Calculated properties

r²SCAN gives Y2MgCu2 (space group Cmmm) an interband contribution to ε2 at 0.5 eV of 84, an interband contribution to ε2 at 0.75 eV of 62, an interband contribution to ε2 at 1 eV of 34, an interband contribution to ε2 at 1.25 eV of 21, an interband contribution to ε2 at 1.5 eV of 15 and an interband contribution to ε2 at 2 eV of 12. r²SCAN gives La3PtIn (space group #12) an interband contribution to ε2 at 3 eV of 9.1 and an interband contribution to ε2 at 5 eV of 7.0. r2SCAN+U gives BiCr2GeO8 (space group #65) an interband contribution to ε2 at 3 eV of 2.7 and an interband contribution to ε2 at 5 eV of 4.1. r²SCAN predicts that TaCoIr (space group #194) has an interband contribution to ε2 at 3 eV of 25 and an interband contribution to ε2 at 5 eV of 13. r²SCAN predicts that Fe2Rh4ZnAl (space group P4/mmm) has an interband contribution to ε2 at 3 eV of 20 and an interband contribution to ε2 at 5 eV of 6.1. r²SCAN predicts that Sr2NiIrIn4 (space group #38) has an interband contribution to ε2 at 0.5 eV of 70, an interband contribution to ε2 at 0.75 eV of 38, an interband contribution to ε2 at 1 eV of 26, an interband contribution to ε2 at 1.25 eV of 25, an interband contribution to ε2 at 1.5 eV of 20 and an interband contribution to ε2 at 2 eV of 13. r²SCAN predicts that Ca3Zn4 (space group #63) has an interband contribution to ε2 at 3 eV of 6.8 and an interband contribution to ε2 at 5 eV of 4.4. r²SCAN predicts that Mg4IrCu (space group #97) has an interband contribution to ε2 at 3 eV of 12 and an interband contribution to ε2 at 5 eV of 4.2. r²SCAN gives Mg14HfBi (space group #187) an interband contribution to ε2 at 3 eV of 8.1 and an interband contribution to ε2 at 5 eV of 1.8. r²SCAN predicts that Fe2CuGa (space group #123) has an interband contribution to ε2 at 0.5 eV of 43, an interband contribution to ε2 at 0.75 eV of 33, an interband contribution to ε2 at 1 eV of 28, an interband contribution to ε2 at 1.25 eV of 24, an interband contribution to ε2 at 1.5 eV of 19 and an interband contribution to ε2 at 2 eV of 16. r²SCAN gives Ca2NiAu (space group #38) an interband contribution to ε2 at 3 eV of 8.3 and an interband contribution to ε2 at 5 eV of 3.2. r²SCAN predicts that La2IrGe3 (space group #69) has an interband contribution to ε2 at 3 eV of 13 and an interband contribution to ε2 at 5 eV of 11. r²SCAN gives PtSi (space group P63/mmc) an interband contribution to ε2 at 3 eV of 8.5 and an interband contribution to ε2 at 5 eV of 6.7. r²SCAN predicts that Fe6GaAl (space group P4/mmm) has an interband contribution to ε2 at 3 eV of 15 and an interband contribution to ε2 at 5 eV of 6.1. r²SCAN gives LiRhPdIn (space group #216) an interband contribution to ε2 at 3 eV of 10 and an interband contribution to ε2 at 5 eV of 4.2. r²SCAN gives NbV2Au2 (space group #139) an interband contribution to ε2 at 0.5 eV of 57, an interband contribution to ε2 at 0.75 eV of 44, an interband contribution to ε2 at 1 eV of 38, an interband contribution to ε2 at 1.25 eV of 34, an interband contribution to ε2 at 1.5 eV of 32 and an interband contribution to ε2 at 2 eV of 30. r²SCAN predicts that BaRhIrGa2 (space group P4/nmm) has an interband contribution to ε2 at 3 eV of 11 and an interband contribution to ε2 at 5 eV of 5.3. r²SCAN predicts that Sr2MgAu2 (space group #12) has an interband contribution to ε2 at 0.5 eV of 80, an interband contribution to ε2 at 0.75 eV of 43, an interband contribution to ε2 at 1 eV of 34, an interband contribution to ε2 at 1.25 eV of 24, an interband contribution to ε2 at 1.5 eV of 18 and an interband contribution to ε2 at 2 eV of 9.6. r²SCAN gives NiPt3Zn4 (space group #139) an interband contribution to ε2 at 0.5 eV of 15, an interband contribution to ε2 at 0.75 eV of 16, an interband contribution to ε2 at 1 eV of 18, an interband contribution to ε2 at 1.25 eV of 18, an interband contribution to ε2 at 1.5 eV of 17 and an interband contribution to ε2 at 2 eV of 14. r²SCAN gives CaCePt2As2 (space group #164) an interband contribution to ε2 at 0.5 eV of 23, an interband contribution to ε2 at 0.75 eV of 20, an interband contribution to ε2 at 1 eV of 28, an interband contribution to ε2 at 1.25 eV of 26, an interband contribution to ε2 at 1.5 eV of 17 and an interband contribution to ε2 at 2 eV of 13. r²SCAN predicts that Ti4NiZn (space group #123) has an interband contribution to ε2 at 0.5 eV of 53, an interband contribution to ε2 at 0.75 eV of 42, an interband contribution to ε2 at 1 eV of 39, an interband contribution to ε2 at 1.25 eV of 37, an interband contribution to ε2 at 1.5 eV of 31 and an interband contribution to ε2 at 2 eV of 27. r2SCAN+rVV10 gives La2SbTe (space group #166) an interband contribution to ε2 at 0.5 eV of 0.75, an interband contribution to ε2 at 0.75 eV of 0.28, an interband contribution to ε2 at 1 eV of 0.16, an interband contribution to ε2 at 1.25 eV of 0.29, an interband contribution to ε2 at 1.5 eV of 0.97 and an interband contribution to ε2 at 2 eV of 5.0. r²SCAN predicts that Ca2CoZnN (space group P4/mmm) has an interband contribution to ε2 at 3 eV of 8.1 and an interband contribution to ε2 at 5 eV of 4.9. r²SCAN predicts that Ta10Ge6B (space group #162) has an interband contribution to ε2 at 3 eV of 16 and an interband contribution to ε2 at 5 eV of 12.